Simulation summary

formula  theory  remark  Seebeck coefficient at 300 K [μV K⁻¹]
a-Ta₀.₅₆Au₀.₃₅Ti₀.₀₉  r2SCAN  a learned potential made the glass; some cells are partly ordered; not converged  1.9